DFT results

Formula; Case; Functional; Remark; Rh-Rh bond length (min) [Å]; d_max(Rh–Rh) [Å]; Rh–C(ads) bond length [Å]
pristine Rh(111); "surface Rh atom (bonded to 9 Rh, and to C of the adsorbate; 0.1 Å above the adsorbate-free surface's top heavy atom; one of 2 alike) beside the adsorbed product of the step Ni(CO)4 → Ni(CO)3* + CO*, coverage = 1.01/nm2"; r2SCAN+rVV10; the product may have lower forms; 2.62; 2.73; 2.06